Computed values

Crystal  Space group  Case  Functional  Remark  Result
gaseous PMe2Et  -  -  PBE0-D3(BJ)  -  dipole moment μ 1.31 D; highest occupied molecular orbital eigenvalue, ε$_{HOMO}$ -6.30 eV; calculated HOMO-LUMO energy gap 6.14 eV; ZPVE 370.9 kJ mol⁻¹; molar entropy under standard conditions of pressure, 298 K 360 J/(mol K); harmonic frequency of the strongest IR band 3121 cm^-1
the aqueous conversion of [Fe(C2H3N3)(H2O)5]²⁺ (octahedral, quintet, ligand bound by 1 ring N, protonated at ring N) to [Fe(C2H3N3)(H2O)4]²⁺ (trigonal bipyramidal, quintet, ligand bound by 1 ring N, protonated at ring N)  -  balanced by liquid water; ligand, in any protonation state: 1,2,4-triazole  r²SCAN-D4/SMD//B3LYP-D4 with no outer waters  not checked against measurements  ΔG°(25 °C) 22.9 kJ mol⁻¹
Sc/Ta co-substituted Pca2₁ ZrO$_{2}$ (Sc on 6.25% of cation sites, Ta on 6.25% of cation sites)  -  stress-free, one quasi-random Zr28Sc2Ta2O64 cell, lowest unconstrained path found for polarization reversal in 32 formula units  LDA  not checked against measurements  activation barrier for ferroelectric switching 38.4 meV per formula unit
amorphous InGaZnO$_{4}$  -  O atom (bonded to 1 In, 2 Ga and 1 Zn; 3.89 Å from the defect) at interstitial H (charge -1; as a hydroxyl; nearest metals Zn at 2.4 Å, Zn at 2.4 Å, Zn at 2.5 Å, In at 2.7 Å and Ga at 2.8 Å)  r2SCAN  such values missed their lab check; a learned potential made the glass; metals trap two of the electrons, and in HSE06 such forms are almost never as stable as charge +1; includes a lasting rearrangement of the glass  ¹⁷O quadrupole coupling constant (C_Q) 3.36 MHz; η$_{Q}$ 0.67
(2×1)-reconstructed Si(100) surface with each dimer atom capped by one H  -  Cl atom (in Cl3Si; bonded to Si; one of 3 alike) of the adsorbed product of the step Si-H* + SiCl4 → Si-SiCl3* + HCl, coverage 0.85 per nm²  PBEsol ΔSCF on r²SCAN+rVV10 geometries  its lab check passed, but had no case like this; the product may have lower forms  Cl 2p3/2 XPS peak position on a binding-energy scale zeroed at the adsorbate-free surface's vacuum level and calibrated with one measured line 204.42 eV
amorphous In-Ga-Zn-O (In:Ga:Zn = 4:2:3)  -  O atom (bonded to 3 In and 1 Zn; 3.49 Å from the defect) at interstitial H (charge +1; as a hydroxyl; nearest metals Zn at 2.4 Å, In at 2.4 Å, In at 2.7 Å, In at 2.8 Å and In at 3.0 Å)  r2SCAN  not checked against measurements; a learned potential made the glass; without the cell's charged background, about 0.2 eV higher per unit of positive charge; with the core hole its sign may differ  initial-state chemical shift of the O 1s binding energy from its mean in the defect-free film -0.11 eV; initial-state ΔBE(O 1s) vs. the same atom without the defect 0.25 eV
Au2InGa2  P63/mmc  -  PBEsol  not checked against measurements  total Fermi surface area, summed over both spins 25.6 Å⁻²; Fermi velocity averaged over the Fermi surface 10.2 ×10⁵ m/s; N(E$_{F}$) 0.360 states/(eV atom)
gaseous Sn(NMe2)3  -  name: tris(dimethylamido)tin  binary-encounter-Bethe (BEB) theory on Hartree-Fock orbitals with an ωB97M-V threshold  not checked against measurements  total ionisation cross section σ$_{ion}$ for 50 eV electrons 25.6 Å²; total ionisation cross section σ$_{ion}$ for 70 eV electrons 27.1 Å²; total ionisation cross section σ$_{ion}$ for 100 eV electrons 26.3 Å²; total ionisation cross section σ$_{ion}$ for 200 eV electrons 20.8 Å²; total ionisation cross section σ$_{ion}$ for 500 eV electrons 12.1 Å²; total ionisation cross section σ$_{ion}$ for 1000 eV electrons 7.34 Å²
oxygen vacancy in amorphous In–Ga–Zn–O (In:Ga:Zn = 1:2:1)  -  171-atom sample no. 7  DD-PBE0 + transition-state theory with r²SCAN prefactors  a learned potential made the glass; not checked against measurements  log D (base 10, D in cm²/s) for the +2 charge state at 100 °C -26.3; log D (base 10, D in cm²/s) for the +2 charge state at 200 °C -21.0; log D (base 10, D in cm²/s) for the +2 charge state at 300 °C -17.6; log D (base 10, D in cm²/s) for the +2 charge state at 400 °C -15.2
4H-CSi  -  cadmium on the carbon site (CdC), on the 2b site with 4 Si neighbours at a mean 1.88 Å  r2SCAN  this charge state isn't settled  Q$_{Bader}$(Cd), q = +2 -0.46 e; Q$_{Bader}$(Cd), q = +1 -0.68 e; Q$_{Bader}$(Cd), q = 0 -0.83 e
polar o-Hf$_{0.5}$Zr$_{0.5}$O$_{2}$ with 6.25% of the cations replaced by Si  -  clamped to the polar phase's (111) plane at -2% biaxial strain, in its own lowest orientation, one quasi-random Hf15Zr15Si2O64 cell  r²SCAN+rVV10  -  effective coordination number around Si 5.2; average bond distance of Si to its bonded neighbors 1.787 angstrom; effective coordination number around Hf 6.3; average bond distance of Hf to its bonded neighbors 2.101 angstrom; effective coordination number around Zr 6.5; average bond distance of Zr to its bonded neighbors 2.123 angstrom
surface reaction HCl* + O* → OH* + Cl* on the Si-terminated Mo$_{3}$Si(110) surface  -  -  RPBE//rev-vdW-DF2  not checked against measurements  reaction energy E$_{rxn}$, non-interacting separate adsorbates -1.07 eV
surface-hydroxylated (0001) α-Al$_{2}$O$_{3}$ (areal density of bridging OH = 15.3 nm⁻²)  -  Cl atom (bonded to Al; accepting 2 H bonds from O) of intact adsorbed AlCl, coverage 0.73 per nm²  r²SCAN ΔSCF on r²SCAN+rVV10 geometries  not checked against measurements; partly dissociated, with a bond stretched by over 18%  core-level Cl 2p3/2 binding-energy shift (relative to Cl bonded to Al in gaseous aluminium monochloride) -3.86 eV; initial-state part of the Cl 2p3/2 shift (relative to Cl bonded to Al in gaseous aluminium monochloride) -2.53 eV; final-state (screening) part of the Cl 2p3/2 shift (relative to Cl bonded to Al in gaseous aluminium monochloride) -1.33 eV
amorphous In-Ga-Zn-O (In:Ga:Zn = 3:1:1)  -  O atom (bonded to 2 In, 1 Ga and 1 Zn; 3.59 Å from the defect) at interstitial H (charge +1; as a hydroxyl; nearest metals In at 2.6 Å, In at 2.7 Å, In at 2.8 Å, Ga at 2.8 Å and In at 3.0 Å)  r2SCAN  such values missed their lab check; a learned potential made the glass  ¹⁷O quadrupole coupling constant (C_Q) 1.75 MHz; η$_{Q}$ 0.74
a shorted capacitor of tetragonal (P4mm) KNbO3 (001) between IrO2-ended SrIrO3(001) electrodes  -  17 cation planes thick, ending in KO, cubic perovskite SrIrO3 strained to fit the film, abrupt single-domain model, planes counted from the interface that the polarization points away from  r²SCAN+rVV10  not checked against measurements  average cation Bader charge in cation layer 7 0.83 e; average cation Bader charge in cation layer 8 2.87 e; average cation Bader charge in cation layer 9 0.83 e; average cation Bader charge in cation layer 10 2.87 e; average cation Bader charge in cation layer 11 0.83 e; average cation Bader charge in cation layer 12 2.87 e
model SiOCH: methylated a-SiO$_{2}$, 2.8 Si-CH$_{3}$ nm⁻², 1.4 OH nm⁻²  -  reaction O-[C3H9Si]* + Ru(EtCp)2 → O-Ru(EtCp)* + [C3H9Si]EtCp (Ru(EtCp)2 = bis(ethylcyclopentadienyl)ruthenium) at a full inhibitor layer of hexamethyldisilazane (bound by SiMe3(NHSiMe3) + H* → SiC3H9* + SiC3H11N; 0.7 per nm²), 1.45 nm² cell  optB88-vdW//r²SCAN+rVV10  not checked against measurements; from a constrained structure, not a true saddle; one patch of a glass that a learned potential made; the slab may have a lower form  E$_{TS}$ relative to the separated reactants 3.31 eV; barrier height measured from the adsorbed state 4.28 eV
the reaction Ti(CH3)Cl3* → TiCl3* + CH3* on N/Ti-terminated TiN(100)  -  -  rev-vdW-DF2  -  d$_{TS}$(Ti-C), breaking bond 3.72 angstrom; TS imaginary mode frequency with a frozen slab (absolute value) 253 cm^-1; net Bader charge of the adsorbate at the transition state -0.87 e; zero-point energy contribution to the forward activation barrier -0.04 eV
wurtzite AlN doped with O (6.25% of anion sites), charge-compensated by cation vacancies (2.08% of cation sites)  -  (0001) film at -1% biaxial strain, Al47N45O3 cell  LDA  not checked against measurements  open-circuit LA velocity along c, v$_{L}$^D 10.99 km s⁻¹
Ir  Fm-3m, cubic  vacancy-assisted copper migration, on Ir's site, paired with a vacancy of Ir  optB86b-vdW on r²SCAN geometries  the same calculation in r2SCAN missed its lab check on differences between solutes  activation energy of diffusion with equilibrium vacancies 4.04 eV; activation energy of diffusion at a fixed vacancy concentration 2.29 eV
gas-phase conversion of GeCl$_{4}$ to GeCl$_{3}$SiHCl$_{2}$ via silylation by SiH$_{2}$Cl$_{2}$ with release of HCl  -  -  PW6B95-D3(BJ)//ωB97X-D3(BJ)  not checked against measurements  ΔH‡(298 K) relative to separated reactants on the singlet surface 239.3 kJ mol⁻¹
gas-phase ion-pair formation e⁻ + MeN=CH2 → CH2NCH2⁺ + H⁻ + e⁻  -  parent molecule: N-methylmethanimine  r²SCAN-D4//ωB97X-D3(BJ)  not checked against measurements  thermochemical threshold at 0 K 9.76 eV
CMo  P-6m2, hexagonal  cobalt on the molybdenum site (CoMo)  optB86b-vdW on r²SCAN geometries  not checked against measurements  Co impurity formation energy, referenced to bulk Co and bulk Mo 2.37 eV
reaction SbOF$_{3}$(g) → SbOF$_{2}$(g) + F(g)  -  -  ωB97M-V//ωB97X-D3(BJ)  not checked against measurements; unsure, as CCSD(T) disagrees  bond strength (BDE, 0 K) 3.54 eV
IrAl  Pm-3m  antiphase boundary on (110), with a shift of 1/2[1-11], after sliding sideways from the ideal structure, under 3% compressive strain along the plane's normal, counting the work against that constant stress  r2SCAN  rough  expansion normal to the fault plane 0.19 angstrom